We ran r²SCAN on the (100) Ca4ZnO5 surface (space group I4) (11.0-Å-thick slab) and found that its surface energy σ is 1.02 J m-2.
When the (010) Pb4O2SBr2 surface (space group C2/m) (8.1-Å-thick slab) is calculated with mBEEF (remark: doubtful: it includes the strain energy of another functional's geometry), the surface energy σ is 0.29 J m-2.
We ran r²SCAN+D3(BJ) on the (100) AgCu surface (space group P4/nmm) (8.5-Å-thick slab) (remark: doubtful: it includes the strain energy of another functional's geometry) and found that its surface energy σ is 1.75 J m-2.
When the (010) Y2ScAu surface (space group Imm2) (10.2-Å-thick slab) is calculated with r²SCAN, the surface energy σ is 1.03 J m-2.
We ran HSE12s on the (100) ScTiIr surface (space group Pnma) (9.7-Å-thick slab) (remark: doubtful: it includes the strain energy of another functional's geometry) and found that its surface energy σ is 1.96 J m-2.
When the (100) Zr4NiGe surface (space group I422) (9.7-Å-thick slab) is calculated with HSE06 (remark: doubtful: it includes the strain energy of another functional's geometry), the surface energy σ is 2.10 J m-2.
When the (100) Zr4IrGa surface (space group I422) (9.9-Å-thick slab) is calculated with PET-OMAD-S (machine-learned potential), the surface energy σ is 1.89 J m-2.
When the (100) Ni2ZrGe2 surface (space group I4/mmm) (5.7-Å-thick slab) is calculated with HSE06 (remark: doubtful: it includes the strain energy of another functional's geometry), the surface energy σ is 2.05 J m-2.
We ran GGA-PBEsol on the (100) U2Pt2In surface (space group P4/mbm) (3.8-Å-thick slab) (remark: not the ground state) and found that its surface energy σ is 1.72 J m-2.
When the (001) MgScPt surface (space group Pnma) (4.1-Å-thick slab) is calculated with LDA (remark: doubtful: it includes the strain energy of another functional's geometry), the surface energy σ is 1.19 J m-2.
When the (110) Au8Ga2Sb surface (space group C2/m) (3.7-Å-thick slab) is calculated with GGA-PBEsol, the surface energy σ is 0.88 J m-2.
When the (11-20) Ti2CSb surface (space group R-3m) (6.4-Å-thick slab) is calculated with r²SCAN, the surface energy σ is 1.69 J m-2.